Computed values

LuIn2Al (P4/mmm, no. 123) | PET-OMAD-S (machine-learned potential) (remark: without LO-TO splitting) | highest Γ-point phonon frequency 208 cm-1
BaGeAs2O8 (C2/m, no. 12) | N12-SX | theoretical minimum direct band gap 5.382 eV
TaMoGa (I4mm, no. 107) | DFT (LDA) | E_form -0.2 eV atom⁻¹
Zr2Hf2CoIrSi4 (C222), on the lattice of Zr2Ta2CoIrSi4 | DFT (r2SCAN) | mean nearest-neighbour (NN) spacing 2.475 angstrom | average distance from the Hf site to its 8 nearest neighbors 2.621 angstrom
Pt2Si (I4/mmm) | optB88-vdW | lowest optical phonon frequency at Γ (imaginary shown as negative) 121.8 cm-1
BaTaN3 (Cmcm, no. 63) | BEEF-vdW | mean atomic volume 18 Å3/atom
Ca2In2S5 (P-3m1, no. 164) | PET-MAD-S 1.6+D3(BJ) (machine-learned potential) | K0 42 GPa
TlSeS (P2_1/c, no. 14) | PET-OMat-S (machine-learned potential) | Voigt–Reuss–Hill shear modulus 8.30 GPa | Hill-averaged Young's modulus 21.75 GPa | Poisson's ratio νH in the Hill approximation 0.310 | polycrystalline longitudinal elastic wave velocity vl 2.305 km s⁻¹ | isotropic aggregate VS 1.209 km s⁻¹ | elastic Debye temperature θD 128.5 K